First-principles data

With r²SCAN+rVV10//rev-vdW-DF2, we obtain for the reaction C2* → 2 C* on Ru(10-11) (remark: not checked against measurements) a reaction energy (each species adsorbed separately) of -1.73 eV. Calculations on the surface reaction CHCCH_ads → CHC_ads + CH_ads over W(110) with rev-vdW-DF2 (remark: not checked against measurements) yield a reaction energy (each species adsorbed separately) of -1.17 eV. Calculations on the reaction SiH$_4$* + I* → SiH$_3$* + HI* on the Cu(111) surface with optB88-vdW//rev-vdW-DF2 (remark: not checked against measurements) yield a reaction energy (each species adsorbed separately) of 1.09 eV. With r²SCAN+rVV10//rev-vdW-DF2, we obtain for MoOCl$_4$* + AlH$_3$* → AlH$_3$Cl* + MoOCl$_3$* on Mo(110) (remark: this method puts whole depositions too far uphill; a bond is so stretched that an adsorbate may be little more than its pieces) a reaction energy (each species adsorbed separately) of -0.61 eV. Calculations on the reaction H* + H* → H2(g) (recombinative desorption) at neighbouring atoms of two dimers in one row (Si-H and Si-H) on otherwise clean Si(001)-2×1, calculated in a cell of four dimers (slab model with a 1.18 nm² lateral cell) with r²SCAN+rVV10 (remark: not checked against measurements; a bare dimer is flat rather than buckled in some state; a state with two lone dangling bonds may have a lower, spin-polarized form) yield a reaction energy (to the separated products) of 1.97 eV and a reaction energy (to the adsorbed products, before desorption) of 2.12 eV. Calculations on the reaction cyclo[CCHCHCHCHCH]* + O* → cyclo[CCCHCHCHCH]* + OH* on Rh(111) with RPBE//rev-vdW-DF2 (remark: not checked against measurements) yield a reaction energy (each species adsorbed separately) of 0.18 eV. Calculations on the reaction cyclo[CH2CH2CH2CH2CH2CH2]* → cyclo[CH2CH2CH2CH2CH2CH]* + H* on Si-terminated TiSi(210) (axes b < c < a) with rev-vdW-DF2 (remark: not checked against measurements) yield a reaction energy (each species adsorbed separately) of 0.41 eV. Calculations on the reaction N-H* + hexyne → N-(hexyne·H)* (hexyne = 3-hexyne) on β-Si$_3$N$_4$(0001) with 6.0 × 10¹⁴ cm⁻² OH and 6.0 × 10¹⁴ cm⁻² NH (1.50 nm² of surface per supercell) with rev-vdW-DF2//r²SCAN+rVV10 (remark: not checked against measurements; the slab has a lower form) yield a reaction energy (from the separated reactants to the adsorbed products) of -0.29 eV. Calculations on the reaction SiCH3* → CH3* + Si* on Si-terminated ZrSi2(021) (axes c < a < b) with r²SCAN+rVV10//rev-vdW-DF2 (remark: not checked against measurements) yield a reaction energy (each species adsorbed separately) of -0.25 eV. Calculations on SiH$_2$Cl* dissociation to SiH$_2$* + Cl* at the (111) surface of nickel with rev-vdW-DF2 (remark: not checked against measurements) yield a reaction energy (each species adsorbed separately) of -0.29 eV. With ωB97M-V//r²SCAN+rVV10, we obtain for the reaction MoCl5 → MoCl4* + Cl* on amorphous HfO$_2$ with 6.7 OH/nm² (1.19 nm² of surface per supercell) (remark: not checked against measurements; one patch of a glass that a learned potential made; other bonds change too) a reaction energy (from the separated reactants to the adsorbed products) of -3.93 eV. Calculations on BH$_2$Cl* dissociation to BH$_2$* + Cl* at the (111) surface of iridium with rev-vdW-DF2 (remark: not checked against measurements) yield a reaction energy (each species adsorbed separately) of -0.20 eV. Calculations on AlH(CH$_3$)* → AlH* + CH$_3$* on Al/Sc-terminated Al$_3$Sc(111) with rev-vdW-DF2 (remark: this method puts whole depositions too far uphill) yield a reaction energy (each species adsorbed separately) of 0.48 eV. With rev-vdW-DF2, we obtain for the decomposition of adsorbed Al(acac)(N(CH$_3$)$_2$)2 to adsorbed Al(acac)(N(CH$_3$)$_2$) and adsorbed N(CH$_3$)$_2$ on the Al/Ir-terminated (110) surface of IrAl (acac: acetylacetonate) (remark: this method puts whole depositions too far uphill) a reaction energy (each species adsorbed separately) of -0.34 eV. With optB88-vdW//rev-vdW-DF2, we obtain for the reaction SiClF* → SiF* + Cl* on Si-terminated MnP-type RhSi(011) (axes b < a < c) (remark: not checked against measurements) a reaction energy (each species adsorbed separately) of 0.02 eV. With HSE06-D3(BJ)//r²SCAN+rVV10, we obtain for the reaction O-H* + (O)2Hf(NEtMe)2* → (O)3Hf(NEtMe)* + HNEtMe (later ligand exchange; following O-H* + Hf(NEtMe)4 → O-Hf(NEtMe)3* + HNEtMe and then O-H* + O-Hf(NEtMe)3* → (O)2Hf(NEtMe)2* + HNEtMe; the grafted Hf is bonded to two O of the surface) on amorphous SiO$_2$ with 4.1 OH/nm² (slab model with a 1.45 nm² lateral cell) (remark: not checked against measurements; one patch of a glass that a learned potential made) a reaction energy (to the separated products, at the best site found) of 0.25 eV. Calculations on loss of one I atom from adsorbed SiClI to the surface, forming SiCl* and I*, on Si-terminated MoSi$_2$(112) in the tetragonal phase with rev-vdW-DF2 (remark: not checked against measurements; the surface itself rearranges) yield a reaction energy (each species adsorbed separately) of -0.27 eV. Calculations on the reaction Si-O + H2S → Si-SH + H-O of one molecule with one Si-O bond in methyl-terminated OSG (SiCOH) with Me/Si ≈ 0.67 (Si$_{27}$C$_{18}$O$_{45}$H$_{54}$ cell) (3 typical bonds, averaged) with PBE0-D3(BJ) on r²SCAN+rVV10 geometries (remark: the same calculation in r2SCAN+rVV10 missed its lab check on reaction energies; the glass is a bond-switching model) yield a reaction energy (from the free gas and the empty glass, negative if favourable) of 0.72 eV. Calculations on the reaction Ti(N(CH3)2)2(NH)* → Ti(N(CH3)2)(NH)* + N(CH3)2* on N/Ti-terminated TiN(100) with RPBE//rev-vdW-DF2 (remark: this method puts whole depositions too far uphill) yield a reaction energy (each species adsorbed separately) of 1.06 eV. Calculations on Al(C$_2$H$_5$)$_3$Br(ads) + TiBr$_3$(ads) → Al(C$_2$H$_5$)$_2$Br(ads) + Ti(C$_2$H$_5$)Br$_3$(ads) on Al-terminated γ-TiAl(110) with rev-vdW-DF2 (remark: this method puts whole depositions too far uphill) yield a reaction energy (each species adsorbed separately) of -0.76 eV. Calculations on the reaction AsH* → As* + H* (decomposition of an adsorbed fragment; the group's H moves to a surface Ge atom that is two bonds from its site) bridging the two atoms of one dimer (Ge and Ge) on otherwise clean Si(001)-2×1, with its top layer of Ge (2.36 nm² cell) with rev-vdW-DF2//r²SCAN+rVV10 (remark: not checked against measurements) yield a reaction energy of 0.15 eV. With RPBE//r²SCAN+rVV10, we obtain for the reaction H* + H* → H2(g) (recombinative desorption) at two neighbouring atoms of a step's edge (Si-H and Si-H) on H-passivated 4H-SiC(000$\bar{1}$) surface with bilayer steps (slab model with a 2.62 nm² lateral cell) (remark: not checked against measurements) a reaction energy (to the adsorbed products, before desorption) of 2.82 eV. With optB88-vdW//rev-vdW-DF2, we obtain for the reaction SiH4* + Cl* → SiH3* + HCl* on Si-terminated CoSi2(111) (remark: not checked against measurements; an adsorbed state has a lower form, perhaps behind a barrier) a reaction energy (each species adsorbed separately) of 0.16 eV. Calculations on the reaction NH2* + NH* → NH3* + N* on Hf/N-terminated HfN(100) with r²SCAN+rVV10//rev-vdW-DF2 (remark: not checked against measurements; the program warned about an electronic state) yield a reaction energy (each species adsorbed separately) of 1.51 eV.